hydroxylated α-Al2O3(0001) surface with 15.3 bridging OH groups per nm², C atom (in CH4Al; bonded to 3 H and Al) of reacted AlMe (turned into CH4Al (with H from the slab, on O)), coverage 0.73 per nm² by HSE06 ΔSCF on r2SCAN+rVV10 geometries (remark: not checked against measurements; other products may be lower) -> core-level C 1s binding-energy shift (relative to C bonded to 3 H and Al in gaseous AlMe) -1.64 eV
amorphous indium gallium zinc oxide with an atomic ratio of In:Ga:Zn = 4:1:1, In atom (bonded to 6 O; 3.63 Å from the defect) at interstitial H (charge -1; as H on metal; nearest metals In at 1.9 Å, In at 2.2 Å, In at 2.5 Å, In at 2.6 Å and Zn at 3.2 Å) by LAK on r2SCAN geometries (remark: such values missed their lab check, which had only other elements; a learned potential made the glass; usually not the lowest form at this charge; includes a lasting rearrangement of the glass) -> ¹¹⁵In nuclear quadrupole coupling constant (C_Q) 193 MHz
wurtzite Al0.75Sc0.25N alloyed with Ga at 16.7% of the cation sites, (0001) film at -3% biaxial strain, one quasi-random Al28Sc12Ga8N48 cell, uniform polarization reversal through the layered hexagonal structure by PBEsol -> spontaneous polarization Ps (half the switched charge along c) 135.2 μC/cm2
Rh(CH2CHCH2)3 on O-precovered Rh(111) (5.1 O/nm²), 1.57 nm² cell by r2SCAN+rVV10//rev-vdW-DF2 (remark: the same calculation in rev-vdW-DF2 missed its lab check on clean surfaces; it may split as it lands; the slab's lower magnetic state isn't used) -> change in adsorbate binding energy from the clean surface (positive = weakened, negative = strengthened) -0.06 eV
amorphous indium gallium zinc oxide with an atomic ratio of In:Ga:Zn = 2:1:1, O atom (bonded to 1 In, 1 Ga and 1 Zn at 1.83 to 2.14 Å), defect-free, quenched sample 5 by HSE06 on r2SCAN geometries (remark: such values missed their lab check; a learned potential made the glass) -> NQCC C_Q for ¹⁷O 6.67 MHz
rutile magnesium fluoride (P42/mnm), Cu interstitial by HSE06 (remark: a lower state may be missing; less sure for a partly filled d or f shell; the host's gap may be too narrow; this method missed its lab check) -> (+2/+1) CTL above the VBM 3.61 eV, (+2/+1) CTL below the CBM 5.86 eV, (+1/-1) CTL above the VBM 7.90 eV, (+1/-1) CTL below the CBM 1.57 eV
amorphous indium gallium zinc oxide with an atomic ratio of In:Ga:Zn = 3:2:1, 24 Ga atoms, defect-free, quenched sample 2 by LAK on r2SCAN geometries (remark: such values missed their lab check; a learned potential made the glass) -> overall mean magnitude of the ⁷¹Ga NMR quadrupolar coupling C_Q 17.1 MHz, mean abs(C_Q) of ⁷¹Ga (16 sites, Ga–O CN = 4) 19.4 MHz, mean abs(C_Q) of ⁷¹Ga (6 sites, Ga–O CN = 5) 14.5 MHz
zinc-blende gallium antimonide, Ru interstitial, in the growth that favours it most, with chemical potentials relative to the elements of -0.71 eV for Ru by r2SCAN+rVV10 with HSE06 band edges (remark: an unsure finite-size correction; a lower state may be missing; not checked against measurements) -> defect formation energy at the valence band maximum (q = +2) 3.55 eV, defect formation energy at the valence band maximum (q = 0) 3.17 eV, defect formation energy at the valence band maximum (q = -1) 4.20 eV, defect formation energy at the valence band maximum (q = -2) 5.39 eV, formation energy for EF in the middle of the band gap 3.17 eV
alpha-quartz silica (P3221), O self-interstitial adjacent to a S substitutional on O, charge +1, C1 symmetry, local vibrational mode: the only one, mainly a stretch of S-O, in a phonon gap by RPBE at r2SCAN's lattice (remark: its lab check passed, but had no case like this) -> harm. freq. 937 cm-1
amorphous oxide of In and Ga in the atomic ratio 1:1, O atom (neighbours Ga at 1.86 Å (which has 5 O), In at 2.08 Å (5 O), In at 2.13 Å (6 O), In at 2.48 Å (6 O); 2.78 Å from the defect) at an O vacancy holding two H (charge 0; as two H on metals; the missing O was bonded to 1 In and 2 Ga; nearest metals Ga at 1.8 Å, In at 2.1 Å, Ga at 2.9 Å, Ga at 3.0 Å and Ga at 3.3 Å) by HSE06 on r2SCAN geometries (remark: such values missed their lab check; a learned potential made the glass; includes a lasting rearrangement of the glass) -> NQCC C_Q for ¹⁷O 3.11 MHz, electric field gradient asymmetry parameter 0.46
gaseous Rh(MeCp)2, name: bis(methylcyclopentadienyl)rhodium by ωB97M-V//ωB97X-D3(BJ) (remark: a ground state's spin is unsure) -> rhodium 4d content of the orbital containing the added electron in the relaxed negative ion 52 %, carbon 2p content of the orbital containing the added electron in the relaxed negative ion 47 %, r.m.s. radius of the attached electron's orbital in the geometry-optimised anion 2.1 Å
4H-silicon carbide, Ga substitutional on C, on the 2b site with 4 Si neighbours at a mean 1.88 Å by r2SCAN with HSE06 band edges (remark: this method missed its lab check on levels) -> ZPL position for hole capture by a center of charge -1 1.80 eV, reorganization energy for hole capture by the q = -1 defect 0.34 eV, mean phonon energy ħω for hole capture at q = -1 81 meV, lower-bound Huang-Rhys factor for capture of a hole by the defect with charge -1 4.2, classical barrier for nonradiative hole capture in charge state -1 1.58 eV, 300 K emission peak width (FWHM) for capture of a VBM hole by the -1 charge state 0.41 eV
amorphous HfO2 with 6.7 OH per nm², N atom (bonded to N, and to Hf of the surface) of intact adsorbed N2O, coverage 0.84 per nm² by r2SCAN ΔSCF on r2SCAN+rVV10 geometries (remark: its lab check passed, but had no case like this; one small patch, and a learned potential made the glass; less sure, as electrons probably drifted into a level that the hole pulls down) -> EB(N 1s) (adsorbate-free surface E_vac = 0, calibrated to one experimental line) 406.60 eV
beta-silicon nitride, interstitial H (H_i) diffusion, path: the lowest for long-range travel along one line, charge -1 by r2SCAN (remark: not checked against measurements) -> migration barrier 0.74 eV, ΔVm (> 0 if the migration barrier rises under compression) -4.5 Å³, dE_m/dε for in-plane biaxial strain, (001) plane (ε > 0 in tension) 202 meV/%, lower limit over orientations of the slope of hopping barrier versus tensile strain, uniaxial loading along [100] 15 meV/%, largest (most positive) strain coefficient of the migration energy among orientations, under uniaxial tension along [100] 103 meV/%
C substituting for Si at the (110) twin boundary in MnP-type NiSi, one solute atom per 0.68 nm² by PBEsol (remark: not checked against measurements; the fracture surfaces are metastable) -> Rice-Wang change in work of separation per solute atom, solute left in its as-cleaved position (negative if embrittling) -0.45 eV
gas-phase abstraction Ru(PhEt)(chd) + H → Ru(cyclo[C(CHCH3)CHCHCHCHCH])(chd) + H2, PhEt: ethylbenzene, chd: 1,3-cyclohexadiene by ωB97X-D3(BJ) -> partial atomic charge (Hirshfeld) on Ru in product 1 0.33 e, length of the hydrogen–hydrogen bond formed in the second reaction product 0.76 Å, Mayer bond index for the second product's new H-H bond 1.00
rhombohedral ZnInGaO4 (indium gallium zinc oxide) (R3m), Na substitutional on Ga, ordered model, charge -2, no free-carrier scattering, 1e20 defects/cm³ by HSE06 (partly with r2SCAN force constants) + T-matrix and Boltzmann transport (remark: the same calculation in r2SCAN missed its lab check on dopants that give free carriers; the defect's scattering is probably a little low; the real, disordered material conducts heat much less well) -> average phonon-defect scattering rate at 0.5 THz due to force-constant changes only 0.023 ns⁻¹, average phonon-defect scattering rate at 1 THz due to force-constant changes only 0.34 ns⁻¹, average phonon-defect scattering rate at 1.5 THz due to force-constant changes only 1.7 ns⁻¹, average phonon-defect scattering rate at 2 THz due to force-constant changes only 9.1 ns⁻¹, average phonon-defect scattering rate at 3 THz due to force-constant changes only 61 ns⁻¹, average phonon-defect scattering rate at 4 THz due to force-constant changes only 78 ns⁻¹
cristobalite-like GeSe2 (I-42d), Ti on Ge's site, in the growth that favours it most, with chemical potentials relative to the elements of -3.93 eV for Ti and -0.9 eV for Ge by r2SCAN+rVV10 with HSE06 band edges (remark: not checked against measurements) -> defect formation energy at the valence band maximum (q = +2) 1.79 eV, defect formation energy at the valence band maximum (q = 0) 1.03 eV, defect formation energy at the valence band maximum (q = -1) 2.70 eV, defect formation energy at the valence band maximum (q = -2) 4.58 eV, formation energy for EF in the middle of the band gap 1.03 eV
gas-phase dissociative electron attachment e⁻ + RuCp(CO) → Ru(CO)⁻ + Cp by B2GP-PLYP-D3(BJ)//ωB97X-D3(BJ) (remark: not checked against measurements; spin-contaminated) -> thermodynamic threshold (T = 0 K) 2.67 eV
monoclinic zirconia (P21/c), H interstitial adjacent to a Si substitutional on Zr, charge -1, C1 symmetry, local vibrational mode: the highest of 6, mainly a stretch of Si-H by r2SCAN -> mode kinetic energy fraction on the defect H 0.97, mode kinetic energy fraction on the defect Si 0.03
wurtzite gallium nitride, vacant Ga site adjacent to an O substitutional on N, charge 0, spin 1, about Cs symmetry, nucleus: Ga with 4 N at 1.88 to 1.99 Å, 4.68 Å from the atom with the most spin by HSE06 (remark: the ground state is unsure; the isotropic part lacks core polarization) -> ⁶⁹Ga A-tensor eigenvalue of least magnitude -7.96 MHz, intermediate-magnitude principal value of the ⁶⁹Ga hyperfine tensor -9.81 MHz, principal value of A(⁶⁹Ga) with the greatest magnitude -10.0 MHz
aqueous species Zr(OH)(H2O)6³⁺, pentagonal bipyramidal, singlet by B3LYP-D4/C-PCM with no outer waters -> highest harmonic vibrational frequency 3849 cm-1
wurtzite aluminum nitride (P63mc), C interstitial, in the lowest form on its migration path by r2SCAN (remark: a rival form or path lies close; not checked against measurements) -> lowest diagonal component of the elastic dipole tensor in its principal axes, for charge state +2 and a Fermi level at the valence band edge (positive if it swells the crystal) 8.4 eV, intermediate principal value of the elastic dipole tensor (positive = expansive) for charge state +2, Fermi level at the VBM 8.4 eV, largest principal value of the elastic dipole tensor in charge state +2 with the Fermi level at the VBM (positive for lattice expansion) 30.7 eV
Ir (Fm-3m), free-standing 1.09 nm thick (110) film, 8 atomic layers, with 9.5 Cl atoms/nm² adsorbed in an ordered layer on the top face, 300 K, current along [1-10] by r2SCAN (remark: not checked against measurements; magnetic here, unlike the bulk, perhaps spuriously; functionals differ widely on its moments; the adsorbed atoms are so close that they probably repel and overlap) -> ballistic conductance per unit width at E − EF = -0.2 eV 19.3 G₀/nm, ballistic conductance per unit width at E − EF = -0.1 eV 18.9 G₀/nm, ballistic conductance per unit width at E − EF = +0.1 eV 21.1 G₀/nm, ballistic conductance per unit width at E − EF = +0.2 eV 21.8 G₀/nm